crystal; case; method; remark; result
gaseous Rh(NO)⁻; doublet, anion of: nitrosylrhodium; ωB97X-D3(BJ); -; d(Rh–N) 1.692 Å
reactant complex of the gas-phase protolysis Rh(Me-amd)(CO)2 + HCl → RhCl(CO)2 + HMe-amd; "singlet; HMe-amd: N,N'-dimethylacetamidine, Me-amd: N,N'-dimethylacetamidinate"; ωB97X-D3(BJ); -; "Rh-N bond length (bond that breaks during the reaction) 2.07 Å; Mayer bond order of the Rh–N bond broken in the reaction 0.84; H-Cl bond length (bond that breaks during the reaction) 1.33 Å; Mayer bond order of the H–Cl bond broken in the reaction 0.89; r_Rh–Cl (bond formed during the reaction) 3.91 Å; Mayer bond order of the Rh–Cl bond formed in the reaction 0.04"
gaseous Rh(N2)⁻; singlet, anion of: (dinitrogen)rhodium; ωB97X-D3(BJ); -; centre-to-ligand Rh–N distance 1.803 Å
gaseous Rh(iPr-amd); name: (N,N'-diisopropylacetamidinato)rhodium; ωB97X-D3(BJ); a ground state's spin is unsure; "centre-to-ligand Rh–N distance 2.034 Å; angle N-Rh-N 64 deg"
gaseous Rh(NMe2); name: (dimethylamido)rhodium; ωB97X-D3(BJ); -; d(Rh–N) 1.882 Å
gaseous RhCp(py)⁻; doublet, rearranged, anion of: (cyclopentadienyl)(pyridine)rhodium; ωB97X-D3(BJ); -; d(Rh–N) 3.621 Å
gaseous Rh(N2); name: (dinitrogen)rhodium; ωB97X-D3(BJ); -; centre-to-ligand Rh–N distance 1.926 Å